Calculated properties

Q: What does B1WC give for Cs2MnF6 (P-3m1, No. 164)?
A: The total magnetic moment per atom is 0.33 μ_B/atom.

Q: What does HSE06 give for CoCuAuNi2 (P4mm) (+1.6% biaxial strain in the (001) plane)?
A: The total magnetic moment per atom is 0.78 μ_B/atom.

Task: estimate the r2SCAN result for NiPd2Fe (P4/mmm) (+2% biaxial strain in the (001) plane).
Answer: total magnetic moment per atom 1.21 μ_B/atom

Task: estimate the r2SCAN result for Co3Mo3Pt2 (Pmm2, No. 25).
Answer: total magnetic moment per atom 0.46 μ_B/atom